Calculated properties

- NbVO5 [Cm], +3% biaxial strain in the (001) plane: HSE calculated band gap Eg 3.05 eV
- Cu2PI [P3m1]: PBEsol+D3(BJ) ΔEf 0.11 eV atom⁻¹
- Ag3Cu3Sn2 [Pmm2], -0.75% biaxial strain in the (001) plane: PW91 electronic DOS in a window of about ±0.2 eV centered on the Fermi energy 0.268 states/eV per atom
- TaNbC2 [R-3m], +2.4% biaxial strain in the (0001) plane: GGA-PBE lattice strain perpendicular to the (0001) planes -1.678 %
- KLaZr2O6 [P4/mmm]: SCAN calculated Eg^dir 3.789 eV
- InGa3Sb3As [Cm]: PET-OMat-S (machine-learned potential) Hill shear modulus 26.09 GPa, polycrystalline Young's modulus (Hill) 65.33 GPa, Poisson's ratio νH in the Hill approximation 0.252, empirical Vickers hardness estimate 3.939 GPa, polycrystalline longitudinal sound velocity 3.851 km s⁻¹, transverse sound velocity vt of the polycrystalline aggregate 2.217 km s⁻¹
- Pt2Se3Te [P3m1], -0.8% biaxial strain in the (0001) plane: rev-vdW-DF2 lattice strain perpendicular to the (0001) planes 0.564 %
- InP (indium phosphide), freestanding sheet: WC (remark: doubtful) WF 5.75 eV